Q: What does r²SCAN give for an O atom (bonded to 3 In and 1 Ga; 3.30 Å from the defect) at interstitial H (charge -1; as a hydroxyl; nearest metals Ga at 2.4 Å, In at 2.4 Å, Ga at 2.4 Å, In at 2.7 Å and Ga at 2.7 Å) in non-crystalline In-Ga oxide of metal composition In:Ga = 2:1 (remark: not checked against measurements; a learned potential made the glass; the structure isn't a minimum in HSE06; metals trap two of the electrons, and in HSE06 such forms are almost never as stable as charge +1; without the cell's charged background, about 0.2 eV higher per unit of positive charge; with the core hole its sign may differ)?
A: The initial-state O 1s binding-energy shift (relative to its element's mean in the defect-free film) is 0.43 eV and the initial-state O 1s binding-energy shift (relative to the same atom without the defect) is 0.10 eV.

Q: What does r²SCAN give for an O atom (bonded to 2 In and 2 Ga; 3.61 Å from the defect) at interstitial H (charge +1; as a hydroxyl; nearest metals In at 2.4 Å, In at 2.5 Å, In at 2.6 Å, Ga at 3.1 Å and In at 3.1 Å) in amorphous In-Ga-Zn oxide (In:Ga:Zn = 3:1:1) (remark: not checked against measurements; a learned potential made the glass; without the cell's charged background, about 0.2 eV higher per unit of positive charge; with the core hole its sign may differ)?
A: The initial-state O 1s binding-energy shift (relative to its element's mean in the defect-free film) is 0.42 eV and the initial-state O 1s binding-energy shift (relative to the same atom without the defect) is 0.06 eV.

Q: What does r²SCAN give for an O atom (neighbours Zn at 2.05 Å (which has 4 O), In at 2.16 Å (5 O), In at 2.32 Å (5 O), In at 2.32 Å (5 O)) in amorphous In-Ga-Zn-O (In:Ga:Zn = 2:1:2) (pristine structure from quench run 1) (remark: not checked against measurements; a learned potential made the glass)?
A: The initial-state O 1s binding-energy shift (relative to its element's mean in the defect-free film) is -0.15 eV.

Task: estimate the r²SCAN result for an O atom (bonded to 1 In, 1 Ga and 1 Zn; 3.13 Å from the defect) at an O vacancy holding one H (charge -1; as H on metal; the missing O was bonded to 3 In and 1 Zn; nearest metals Ga at 1.6 Å, In at 1.7 Å, In at 2.4 Å, Zn at 3.0 Å and In at 3.6 Å) in amorphous In-Ga-Zn-O (In:Ga:Zn = 2:1:1) (remark: not checked against measurements; a learned potential made the glass; metals trap two of the electrons, and in HSE06 such forms are almost never as stable as charge +1; without the cell's charged background, about 0.2 eV higher per unit of positive charge; with the core hole its sign may differ).
Answer: initial-state O 1s binding-energy shift (relative to its element's mean in the defect-free film) -0.36 eV and initial-state O 1s binding-energy shift (relative to the same atom without the defect) 0.01 eV

Q: What does r²SCAN give for an O atom (bonded to 2 In and 1 Ga; 3.03 Å from the defect) at an O vacancy (charge +2; the missing O was bonded to 2 In and 1 Ga; nearest metals In at 1.9 Å, In at 2.5 Å, Ga at 2.7 Å, Ga at 3.4 Å and In at 3.8 Å) in a-InGaZnO4 at a low density of 4.75 g/cm³ (remark: not checked against measurements; a learned potential made the glass; without the cell's charged background, about 0.2 eV higher per unit of positive charge; with the core hole its sign may differ)?
A: The initial-state O 1s binding-energy shift (relative to its element's mean in the defect-free film) is 0.30 eV and the initial-state O 1s binding-energy shift (relative to the same atom without the defect) is 0.32 eV.

Task: estimate the r²SCAN result for an O atom (bonded to 1 In, 2 Ga and 1 Zn; 3.41 Å from the defect) at an O vacancy (charge +2; the missing O was bonded to 3 In; nearest metals In at 2.3 Å, In at 2.4 Å, In at 2.7 Å, Ga at 3.0 Å and Zn at 3.1 Å) in amorphous In-Ga-Zn-O (In:Ga:Zn = 4:2:3) (remark: not checked against measurements; a learned potential made the glass; includes a lasting rearrangement of the glass; without the cell's charged background, about 0.2 eV higher per unit of positive charge; with the core hole its sign may differ).
Answer: initial-state O 1s binding-energy shift (relative to its element's mean in the defect-free film) 0.86 eV and initial-state O 1s binding-energy shift (relative to the same atom without the defect) 0.15 eV

Task: estimate the r²SCAN result for an O atom (bonded to 1 Ga and 2 Zn; to 2 Ga and 2 Zn without the defect; 2.58 Å from the defect) at an O vacancy holding one H (charge +1; as H on metal; the missing O was bonded to 2 Ga and 2 Zn; nearest metals Ga at 1.9 Å, Zn at 2.0 Å, Zn at 2.3 Å, Ga at 2.4 Å and Ga at 3.2 Å) in non-crystalline Ga-Zn oxide of metal composition Ga:Zn = 5:1 (remark: not checked against measurements; a learned potential made the glass; without the cell's charged background, about 0.2 eV higher per unit of positive charge; with the core hole its sign may differ).
Answer: initial-state O 1s binding-energy shift (relative to its element's mean in the defect-free film) -0.78 eV and initial-state O 1s binding-energy shift (relative to the same atom without the defect) -0.24 eV

Task: estimate the r²SCAN result for an O atom (bonded to 4 In; 2.91 Å from the defect) at an O vacancy holding one H (charge +1; as H on metal; the missing O was bonded to 2 In and 2 Ga; nearest metals Ga at 2.0 Å, In at 2.1 Å, Ga at 2.3 Å, In at 2.7 Å and Ga at 3.3 Å) in amorphous In-Ga oxide (In:Ga = 3:1) (remark: not checked against measurements; a learned potential made the glass; without the cell's charged background, about 0.2 eV higher per unit of positive charge; with the core hole its sign may differ).
Answer: initial-state O 1s binding-energy shift (relative to its element's mean in the defect-free film) 0.30 eV and initial-state O 1s binding-energy shift (relative to the same atom without the defect) 0.11 eV